Computed values

HSE predicts that a Si–C defect pair (Si_Hf–C_O) in monoclinic hafnium dioxide (O site surrounded by 4 Hf atoms averaging 2.20 Å away, m_tot(q = +2) = 0 μB, m_tot(q = +1) = 1 μB, q = +2 not in its ground-state configuration) (remark: it has rearranged away from the named sites; one charge is never the lowest (negative U); from an extrapolated curve; such barriers missed their lab check, and real ones can be far lower) has a classical thermal barrier for electron capture from the 1D configuration-coordinate model, starting charge state +2 of 1.00 eV.